First-principles data

r2SCAN+rVV10 run on Y-doped layered hexagonal AlN (33.3% of cation sites, layers held flat), -1% biaxial strain relative to the wurtzite phase's (0001) plane, one Al₃₂Y₁₆N₄₈ SQS cell finished: effective coordination of Al atoms = 3.4, mean bond length of aluminum atoms = 1.842 angstrom, effective coordination of Y atoms = 4.1, mean bond length of yttrium atoms = 2.184 angstrom, effective coordination of N atoms = 2.8, mean bond length of nitrogen atoms = 1.878 angstrom
r2SCAN+rVV10 run on monoclinic (P21/c) ZrO2 with Al on 12.5% of the cation sites and compensating vacancies on 3.12% of the O sites, clamped to the polar phase's (001) plane at +2% biaxial strain, in its own lowest orientation, one quasi-random Zr28Al4O62 cell finished: effective coordination of Al atoms = 5.3, mean bond length of aluminum atoms = 1.907 angstrom, effective coordination of Zr atoms = 6.4, mean bond length of zirconium atoms = 2.126 angstrom, effective coordination of O atoms = 3.2, mean bond length of oxygen atoms = 2.094 angstrom